With PBEsol+U, we obtain for the VZnInF6 (11-20) surface (space group #149) (5.3-Å-thick slab) (remark: doubtful: it includes the strain energy of another functional's geometry) a surface energy σ of 0.31 J/m^2.

Calculations on the CoCrV4 (110) surface (space group #123) (6.1-Å-thick slab) with r²SCAN (remark: doubtful) yield a surface energy σ of 2.60 J/m^2.

With PET-OMAD-S (machine-learned potential), we obtain for the Zn2Pd5Mg (100) surface (space group #139) (6.1-Å-thick slab) a surface energy σ of 1.55 J/m^2.

With PBEsol, we obtain for the MgBaAsH (11-20) surface (space group #156) (4.5-Å-thick slab) a surface energy σ of 0.77 J/m^2.

With PET-OMat-S (machine-learned potential), we obtain for the GaInLa2 (110) surface (space group #225) (16.2-Å-thick slab) a surface energy σ of 0.70 J/m^2.

Calculations on the InNbS2 (11-20) surface (space group #187) (4.9-Å-thick slab) with HSE12s (remark: doubtful: it includes the strain energy of another functional's geometry) yield a surface energy σ of 1.13 J/m^2.

Calculations on the AlIn4N5 (100) surface (space group #119) (6.9-Å-thick slab) with PBEsol (remark: doubtful: the cells may differ in a second way, such as a distortion that only some of them made, so their differences needn't come from the stated change) yield a surface energy σ of 1.56 J/m^2.

With r²SCAN, we obtain for the (11-20) surface of HfZrPd4In2 (space group P-6m2) (4.5 Å film) a surface energy σ of 1.41 J/m^2.

With HSE06, we obtain for the Pd2PtTe6 (10-10) surface (space group #148) (8.1-Å-thick slab) (remark: doubtful: it includes the strain energy of another functional's geometry) a surface energy σ of 0.64 J/m^2.

With PET-OMat-S (machine-learned potential), we obtain for the Cu3Ag (001) surface (space group #74) (7.4-Å-thick slab) a surface energy σ of 0.99 J/m^2.

With PET-OMAD-S+D3(BJ) (machine-learned potential), we obtain for the (11-20) surface of AlGeP (space group P3m1) (7.8 Å film) a surface energy σ of 1.30 J/m^2.

With N12, we obtain for the Zn3Hg2SeTe4 (11-20) surface (space group #160) (6.5-Å-thick slab) (remark: doubtful: it includes the strain energy of another functional's geometry) a surface energy σ of 0.16 J/m^2.